Calculated properties

At the DFT-PBEsol level, HgZn₂STeSe (space group Cm) shows a ΔH_mix relative to HgZn₂SSe₂ (P3m1) and HgZn₂STe₂ (P3m1) of 4.424 meV atom⁻¹.